Calculated properties

Ni2Pt3O8 [C2/m, no. 12]; r2SCAN+U; average electron effective mass: 1.50 m0
AgBi2SbS6 [R3, no. 146]; r2SCAN+rVV10; energy separation between the two highest valence bands: 0.26 eV